At the binary-encounter-Bethe (BEB) theory on Hartree-Fock orbitals with an ωB97M-V threshold level, gaseous CuCl(N2) (name: chloro(dinitrogen)copper) (remark: not checked against measurements; Hartree-Fock's electronic state may differ from DFT's) shows a total EI cross section (10 eV) of 0.0266 Å², a total EI cross section (12 eV) of 0.600 Å², a total EI cross section (15 eV) of 1.54 Å², a total EI cross section (20 eV) of 3.07 Å², a total EI cross section (30 eV) of 5.54 Å² and a total EI cross section (50 eV) of 7.92 Å². According to r²SCAN, a Mg–F defect pair (Mg_Zn–F_i) in InGaZnO4 (P2/m, No. 10) (cation-ordered structure, lowest-energy configuration for each charge state) (remark: not checked against measurements) has a P_min (q = -1, EF at VBM), lowest principal value of the elastic dipole tensor Pij (P > 0 for expansion) of 0.4 eV, an elastic dipole P_mid (intermediate eigenvalue, positive for outward expansion of the crystal), charge -1, EF = VBM of 9.5 eV and a P_max(q = -1, EF = E_VBM), largest eigenvalue of the elastic dipole tensor (positive = expansion) of 12.3 eV. At the r2SCAN+rVV10 level, Zn-Hf co-doped h-BN-like GaN (12.5% Zn, 12.5% Hf of cation sites), constrained to be planar (fully relaxed, single Ga36Zn6Hf6N48 SQS) shows an average volume per cation of 23.06 Å³ and an axial ratio of 1.398. According to r²SCAN, CaAuSn (Imm2) (r2SCAN structure, axes a < b < c) has an a-axis ρ₀λ figure of merit in the constant-mean-free-path approximation of 32.7 ×10⁻¹⁶ Ω m², a product of bulk resistivity and electron mean free path for current along b, with constant mean free path of 17.4 ×10⁻¹⁶ Ω m², a product of bulk resistivity and electron mean free path for current along c, with constant mean free path of 38.6 ×10⁻¹⁶ Ω m² and a ρ0λ from the directionally averaged conductivity in the constant-mean-free-path approximation of 26.3 ×10⁻¹⁶ Ω m². At the r2SCAN+rVV10 level, the reaction Si-C + HF → Si-F + H-C of one molecule with one Si-C bond in amorphous hydrogenated silicon carbonitride (a-SiCN:H) containing 39 at.% hydrogen (Si36N22C28H54 model) (reaction product from one 1.92 Å bond picked for low TS energy, with 2 N and 2 C on the attacked Si and 1 H and 3 Si on the leaving C, whose other bonds made 93°, 102° and 146° with the reacting bond) (remark: the glass is a bond-switching model) shows a Si–C distance for the scissile bond (attacked to departing atom) of 3.06 Å, an interatomic distance from the attacked Si center to the F of the reacting molecule of 1.62 Å, a distance between the attacking molecule's fluorine and the transferring hydrogen of 1.88 Å and a C(leaving)–H(transferred) distance of 1.09 Å. According to transition-state theory on rev-vdW-DF2//r2SCAN+rVV10 (no better than guessing on published processes), the initial uptake of RuO4 after the inhibitor methanesulfonic acid (100 Pa; a full layer wherever it stays) on bare Cu(111) versus methylated amorphous SiO2 (a model of SiOCH), with 2.8 Si-CH3 and 1.4 OH per nm² (P_prec = 10 Pa) (remark: this method missed its lab check on sticking probabilities; first steps on ideal surfaces, not a film's selectivity; one patch of a glass that a learned potential made; the slab may have a lower form; this approach missed its lab check on selectivity; uptake on Cu(111) is rough; uptake on SiOCH may be too low) has a log10 of the uptake selectivity for Cu(111) over SiOCH (ratio of rates) at 150 °C of -0.6. According to r2SCAN ΔSCF on r2SCAN+rVV10 geometries, a C atom (in C2H6N; bonded to 3 H and N, and to La of the surface; C-N 1.47 Å, C-surface La 3.06 Å) of the adsorbed product of the step Hf(NMe2)4 → Hf(NMe2)3* + NMe2* on La2O3(0001) (hexagonal phase, clean surface) (adsorbed at a surface density of 0.83 × 10¹⁴ per cm²) (remark: not checked against measurements; the product may have lower forms) has an initial-state contribution to the C 1s core-level shift relative to C bonded to 3 H and N in gas-phase Hf(NMe2)4 of 0.13 eV. According to r²SCAN, P substituting for N (P_N) in alpha-Si3N4 (Wyckoff position 6c, coordinated by 3 Si at an average distance of 1.73 Å) has a no. of unpaired e⁻ (charge +2) of 0.0, a no. of unpaired e⁻ (charge +1) of 1, a no. of unpaired e⁻ (charge 0) of 0.0, a no. of unpaired e⁻ (charge -2) of 0.0 and a μ_P in the PAW sphere at defect charge state q = +1 of 0.34 Bohr magnetons. At the r2SCAN+rVV10 level, an unsupported 8-cation-layer HfO2 (100) slab cleaved from the tetragonal P42/nmc phase (Miller indices referred to a 3.6 × 3.6 × 5.2 Å cell, 4 H2O adsorbed per 37 Å² surface cell on each side) (remark: not checked against measurements; it may have no barrier to the lower form; some molecules are loosely bound and turn easily; sensitive to the arrangement of H; only metastable; the k-mesh can miss a band edge) shows an ionization potential (IP) at the face with the higher vacuum level of 7.26 eV, an E_vac − E_VBM at the surface with the lower E_vac of 6.68 eV, an EA (higher-vacuum-level surface) of 2.35 eV, an electron affinity Eea of the termination with the lower vacuum energy of 1.77 eV and a calculated E_gap (counting any surface states) of 4.91 eV. At the B2GP-PLYP-D3(BJ)//ωB97X-D3(BJ) level, gaseous Ta(NtBu)Br2 (name: dibromo(tert-butylimido)tantalum) (remark: not checked against measurements) shows an ionisation energy (vertical) of 7.84 eV, an IE_ad of 7.38 eV and an EA_v of 1.41 eV. At the PBEsol on r2SCAN+rVV10 geometries level, a substrate-free ZrO2 film with a thickness of 8 cation layers, cut parallel to the (101) plane of the polar Pca21 crystal (polar axis along c, uptake of 1 HCl per face per 37 Å² cell, face polarity as cut) (remark: not checked against measurements; the film left that phase as it relaxed, and what it became depends on the search; sensitive to the arrangement of H) shows a ΔE_vac (P+ surface minus P− surface) of 0.81 eV. According to r²SCAN, W substituting for Hf (W_Hf) in HfZrO4 (Cmmm, No. 65) (remark: the spin is unsure) has a no. of unpaired e⁻ (charge +2) of 0.0, a no. of unpaired e⁻ (charge +1) of 1, a no. of unpaired e⁻ (charge 0) of 2, a no. of unpaired e⁻ (charge -1) of 3, a μ_W in the PAW sphere at defect charge state q = +1 of 0.86 Bohr magnetons and a μ_W in the PAW sphere at defect charge state q = 0 of 1.66 Bohr magnetons. At the r2SCAN+rVV10 level, anatase-phase TiO2 (Imma phase under -2% (100) epitaxial strain) (remark: not checked against measurements) shows an avg. bond distance for Ti of 1.931 Å, a min. Ti bond length of 1.893 Å, an effective coordination number (ECN) of titanium of 5.9, a maximum atomic displacement of Ti relative to its ideal position of 0.03 Å and a maximum atomic displacement of O relative to its ideal position of 0.02 Å. According to transition-state theory on RPBE//r2SCAN+rVV10, the reaction N-AlMe2* + NH3 → N-AlMe(NH2)* + CH4 (co-reactant's ligand exchange; following N-H* + AlMe3 → N-AlMe2* + CH4; the grafted Al is bonded to one N and one NH2 of the surface) on AlN(10-10) fully covered by NH2 on the top Al sites and H on the top N sites, one per site (lateral cell area of 0.93 nm²) (remark: r2SCAN+rVV10 missed its lab check on barriers; a higher saddle may lie on the way) has a log10 of the rate in s⁻¹ per unoccupied site for gas-phase reactant at 1 Torr crossing the barrier at 100 °C of -12.0, a log10 of the rate in s⁻¹ per unoccupied site for gas-phase reactant at 1 Torr crossing the barrier at 200 °C of -8.8, a log10 of the rate in s⁻¹ per unoccupied site for gas-phase reactant at 1 Torr crossing the barrier at 300 °C of -6.7 and a log10 of the rate in s⁻¹ per unoccupied site for gas-phase reactant at 1 Torr crossing the barrier at 400 °C of -5.2. At the harmonic transition-state theory on rev-vdW-DF2 level, the reaction SiCl* + H* → HCl* + Si* on Si-terminated TiSi(210) (axes b < c < a) (remark: this method missed its lab check on barriers; only an estimate, as no saddle converged) shows a base-10 logarithm of the per-site forward rate constant in s⁻¹ at 200 °C and unit coverages of -2.4, a base-10 logarithm of the per-site forward rate constant in s⁻¹ at 300 °C and unit coverages of 0.3, a base-10 logarithm of the per-site forward rate constant in s⁻¹ at 400 °C and unit coverages of 2.2 and a base-10 logarithm of the per-site reverse rate constant in s⁻¹ at 300 °C and unit coverages of 7.8. According to DLPNO-CCSD(T)/CBS//B3LYP-D4 plus ωB97M-V/SMD solvation, the aqueous cleavage of the Si-C bond of Si(OH)3-C2H5 (a cluster model of a low-k film, as made or after a plasma) by water (3 further explicit waters, in pure water, dissociative path) (remark: this method missed its lab check; no saddle was found, so a constrained structure stands in for it) has a ΔG‡(TS2) with respect to the separated reactants for Si–O bond formation at 25 °C of 134.6 kJ mol⁻¹.